## indium gallium zinc oxide (InGaZnO4) in P2/m, Ga_Zn-V_In pair, Ga and Zn ordered in rows, charge -1, spin 1/2, on the In site with 6 O at a mean 2.19 Å, about Cs symmetry, nucleus: Ga with 4 O at 1.81 to 1.90 Å, part of the defect, 5.72 Å from the atom with the most spin
r2SCAN on HSE06 geometries results
remark: the isotropic part lacks core polarization; in a test radical the isotropic part was over 25% off the all-electron value
A_iso(⁶⁹Ga): -0.07 MHz
anisotropic part (A∥ − a_iso)/2 of the ⁶⁹Ga hyperfine interaction: 0.09 MHz

## gas-phase reaction Cu(thd)2 + H2 → CuH(thd) + Hthd, thd: 2,2,6,6-tetramethyl-3,5-heptanedionato
ωB97M(2)//PBE0-D3(BJ) results
remark: not checked against measurements
molar enthalpy of reaction, Δ_rH_m, at 298 K: 142.5 kJ mol⁻¹